First-principles data

compound; symmetry; system; experiment; functional; remark; result
CsInS2; R-3m; -; -; PET-OMAD-S (machine-learned potential); -; formation energy from the elements -0.91 eV per atom
Li2CdTiO4; I-4; -; -; MS-PBEl; -; formation energy from the elements -2.17 eV per atom
ditantalum silicide; I4/mcm; biaxially strained by +2.4% in the (110) plane; -; PBEsol; -; "near-Fermi-level density of states (DOS, window half-width ≈ 0.2 eV) 0.566 states/eV per atom; energy difference ΔE with respect to the unstrained lattice 22.66 meV atom⁻¹; average in-plane normal stress (+ tensile, − compressive) 9.193 GPa"
AlBAs2; P-4m2; -; -; GW (G0W0@PBE); -; calculated E_g^dir 1.310 eV
MgCd4S2Se3; R3m; -1.5% uniaxial strain along [0001]; -; r²SCAN; -; ⟨ε_⊥⟩ 0.463 %
InGa3P3Sb; P3m1; -1.6% biaxial strain in the (11-20) plane; -; r²SCAN; -; "energy difference ΔE with respect to the unstrained lattice 5.207 meV atom⁻¹; average in-plane normal stress (+ tensile, − compressive) -2.351 GPa"
Hf4AgZnN2; P-6m2; -; -; HISS+SOC; -; cell volume per atom 15.9 Å3/atom
GaAl2InAs2PSb; Pm; -; -; PBEsol; doubtful: the gap is so narrow that the bands may be crossed or inverted; calculated band gap E_g 0.10 eV
In4AsPSb2; I-4; under uniaxial strain of +1% in the [001] direction; -; r2SCAN+D3(BJ)-ATM; -; cell volume per atom 30.6 Å3/atom
gallium monosulfide; Pnnm; -; GaS (P63/mmc): refractive index 2.715 (at 633 nm); HSE06+BSE; -; n at 589 nm including e–h interaction 3.215
Hf2ZrTiS4Se4; P1; -; -; GW (G0W0@HSE06); -; calculated band gap E_g 1.18 eV
LiZn2GaS4; I-42m; -; -; r2SCAN0; -; calculated E_g^dir 4.789 eV